| crystal | method | remark | energy relative to the P63/mmc (form 1) structure [meV/atom] |
|---|---|---|---|
| WC-type NbN | MS2 | doubtful: it includes the strain energy of another functional's geometry | -229.8 |